DFT results

With SCAN, we obtain for PdTeSe in P3m1 (remark: doubtful: it includes the strain energy of another functional's geometry) an energy of mixing from PdTe2 and PdSe2 in the P-3m1 structure of -7.974 meV/atom.